Calculated properties

According to a mean-field microkinetic model on RPBE//rev-vdW-DF2 (worse than guessing on published processes), thermal ALD of Cu on Cu(111) from [CuCl]3, then Al(CH3)3 (doses: 10 Pa for 2 s then 100 Pa for 10 s, with 5 s purges) (remark: this model missed its lab check; growth may be false or begin too cold, as the functionals may put it too far downhill; saturation is unsure, as dense layers rebuild the surface; growth; the co-reactant alone keeps depositing its own metal) has a net Cu growth per cycle (400 °C) of 0.88 atoms/nm².
At the r²SCAN+rVV10 level, an isolated Cl adatom on clean wurtzite ZnO(10-10) (remark: not checked against measurements; may depend on the cell and k-mesh) shows an adsorption energy from the free atom (negative if bound) of -2.124 eV.
According to LC-ωPBE-D3(BJ)/SMD//B3LYP-D4, the aqueous oxidation of the Si-H bond of Si(SiH3)(PH2)(OH)-H (a cluster model of silicon with phosphorus) by peracetic acid (stepwise oxidation mechanism, 3 additional explicit waters, etchant concentration 1 mol/L) (remark: this method missed its lab check; in ωB97M-V/SMD it lies below a neighboring minimum, so is no barrier from that side) has a Gibbs energy of the first transition state relative to the separated reactants (Si-O forms and H transfer, 25 °C) of 66.5 kJ/mol.
At the r2SCAN level, an O atom (bonded to 1 In and 3 Zn; 3.47 Å from the defect) at an O vacancy (charge 0; the missing O was bonded to 1 In, 1 Ga and 1 Zn; nearest metals Ga at 1.7 Å, Zn at 1.8 Å, Zn at 2.6 Å, In at 2.9 Å and Ga at 3.7 Å) in a-InGaZnO (In:Ga:Zn = 2:1:2) (remark: such values missed their lab check; a learned potential made the glass) shows a quadrupole coupling C_Q of ¹⁷O of -2.22 MHz and a field-gradient asymmetry η of 0.36.
At the r²SCAN with a full core hole level, an O atom (of a hydroxyl; neighbours Ga at 1.91 Å (which has 4 O), Ga at 1.94 Å (5 O); H at 0.970 Å; 0.97 Å from the defect) at interstitial H (charge +1; as a hydroxyl; nearest metals Ga at 2.4 Å, Ga at 2.5 Å, Ga at 2.9 Å, Ga at 3.0 Å and Ga at 3.0 Å) in amorphous gallium zinc oxide with an atomic Ga:Zn ratio of 5:1 (convolved with a 1 eV broadening function, energies calibrated on the observed peak of ZnO) (remark: not checked against measurements; a learned potential made the glass) shows a peak cross-section of the O K-edge absorption (1st of 2 peaks) of 1.85 Mb and a peak cross-section of the O K-edge absorption (2nd of 2 peaks) of 0.74 Mb.
According to r2SCAN, InGaZnO4:Zr (R3m) at a doping concentration of 4.9×10²⁰ cm⁻³ (4% of In replaced) (host crystal with unmixed Ga and Zn layers at its undoped r2SCAN lattice constants, regularly spaced neutral dopants, without spin-orbit effects) (remark: not checked against measurements) has a Fermi level above the conduction band edge (undoped host with as many electrons in rigid bands) of 0.788 eV and a density of states at the Fermi level (undoped host with as many electrons in rigid bands) of 1.1e+21 per eV per cm³.
According to RPBE on rescaled rev-vdW-DF2 geometries, interstitial silicon just below the tungsten (100) surface (1.2 Si nm⁻², minimum-energy site for 2.15 Å ≤ depth ≤ 4.3 Å) (remark: the same calculation in rev-vdW-DF2 missed its lab check on pure metals; metastable, as a structure with a displaced host atom lies over 1 eV lower) has an absorption energy (Si taken from solid Si, negative if exothermic) of 6.88 eV and an energy relative to Si on the surface of 9.00 eV.
According to ωB97M-V/C-PCM//B3LYP-D4, the aqueous cleavage of the Si-Ge bond of Si(OH)3-Ge(SiH3)3 (a cluster model of SiGe) by HF2⁻ (3 further explicit waters, etchant at 1 mol/L, associative path) (remark: this method missed its lab check; ωB97M-V's barriers for Ge and SiGe are far above those from measured etch rates) has a Gibbs energy barrier at 25 °C (largest rise from the reactants or any minimum reached first) of 52.0 kJ/mol and a log10 of the Eyring rate per bond in s⁻¹ (25 °C, 1 mol/L of etchant) of 3.7.
At the harmonic transition-state theory on optB88-vdW//rev-vdW-DF2 level, the reaction Ir(MeCp)(cod)* → Ir(cyclo[CCH2CH2CHCHCH2CH2CH])(MeCp)* + H* on Ir(111) precovered with 5.0 O per nm² (1.61 nm² cell, cod: 1,5-cyclooctadiene) (remark: the same calculation in rev-vdW-DF2 missed its lab check on clean surfaces' barriers) shows a log10 of the forward rate constant in s⁻¹ (200 °C) of 4.4, a log10 of the forward rate constant in s⁻¹ (300 °C) of 6.0 and a log10 of the forward rate constant in s⁻¹ (400 °C) of 7.1.
At the r²SCAN + transition-state theory with a kT/h prefactor level, a •C≡Si_3 centre near the polar-face 4H-SiC/SiO2 interface (0.8 Å into the 4H-SiC from interface 2, the C face, (000-1), of 4H-SiC against SiO2, total charge -1, reaction: C-H + H in a bond of the channel → bare C + H2) (remark: one path at one site in one model; the bonds that change differ from those named; more than one step, with one saddle converged; only one step of a longer route, starting from an intermediate; the bond breaks after this top; the same calculation in HSE06 missed its lab check) shows a log10 of the zero-point-corrected forward rate per second (at 125 °C) of -28.8, a log10 of the zero-point-corrected forward rate per second (at 400 °C) of -11.5, a log10 of the zero-point-corrected reverse rate per second (at 125 °C) of -13.7 and a log10 of the zero-point-corrected reverse rate per second (at 400 °C) of -2.6.
At the PBEsol level, the band of the O-H stretch of weakly hydrogen-bonded OH bonded to Si (the lower in wavenumber of 2 such; one mode per cell) at the reacting site before the step Ga-O-H* + HfCl4 → Ga-O-HfCl3* + HCl (earlier: GaMe3 binds at O-H and loses Me as CH4, then H2O replaces the grafted group's Me with OH, releasing CH4 (twice)) on α-cristobalite SiO2(101) with 4.9 single silanols per nm² (1.6 nm² cell) (remark: not checked against measurements; another conformer than in r2SCAN+rVV10; rough, from few k-points) shows an infrared intensity (per cell, summed over both in-plane directions) of 520 km/mol.
According to r²SCAN+rVV10, Ca,Nb-codoped polar orthorhombic ZrO2 (Pca2₁) with 6.25% Ca and 12.5% Nb on the cation sites (zero pressure, one Zr26Nb4Ca2O64 SQS) has a density of 5.889 g/cm³ and an effective polar phonon frequency of 287 cm-1.
According to r²SCAN on HSE06 geometries, Sn on Ga's site next to interstitial O in beta-Ga2O3 (C2/m) (charge 0, spin 1/2, on the Ga site with 6 O at a mean 2.00 Å, about C1 symmetry, nucleus: Ga with 5 O at 1.86 to 2.01 Å, 2.01 Å from the atom with the most spin) (remark: this charge is never the stable one) has a quadrupole coupling eQVzz/h of ⁶⁹Ga of 19.4 MHz and a net spin on the atom (in its Voronoi cell) of -0.009 electrons.
At the PBEsol on HSE06 geometries level, a Ta_Hf-C_O pair in monoclinic hafnium dioxide (P21/c) (charge -2, spin 1/2, on the O site with 4 Hf at a mean 2.20 Å, about C1 symmetry, nucleus: Hf with 7 O at 2.05 to 2.27 Å, 3.4 Å from the atom with the most spin) (remark: hardly checked against measurements for such a metal; the isotropic part lacks core polarization) shows an isotropic ¹⁷⁷Hf hyperfine coupling a of 11.0 MHz and an axial ¹⁷⁷Hf hyperfine coupling b (A∥ = a + 2b) of -0.46 MHz.
At the PBEsol level, a single Zn adatom on Si(100)-(2×1), with one OH and one H on each dimer, and every OH on the same side of the row (remark: the same calculation in r2SCAN+rVV10 missed its lab check on barriers; the adatom is only metastable, as it can react with the surface; the search for paths was incomplete; a saddle lies slightly off the traced path) shows a hopping diffusion barrier in the easiest direction of 0.194 eV.
According to r2SCAN, a Ga atom (neighbours O at 1.84, 1.84 and 1.86 Å; H at 1.67 and 1.93 Å; nearest metal In at 2.91 Å; 1.61 Å from the defect) at an O vacancy holding two H (charge 0; as two H on metals; the missing O was bonded to 1 In and 2 Ga; nearest metals Ga at 1.6 Å, Ga at 2.1 Å, In at 2.4 Å, Ga at 3.2 Å and Ga at 3.6 Å) in amorphous indium gallium oxide with an atomic In:Ga ratio of 1:5 (remark: not checked against measurements; a learned potential made the glass; with the core hole its sign may differ) has an initial-state Ga 1s binding-energy shift (relative to its element's mean in the defect-free film) of -0.17 eV and an initial-state Ga 1s binding-energy shift (relative to the same atom without the defect) of 0.33 eV.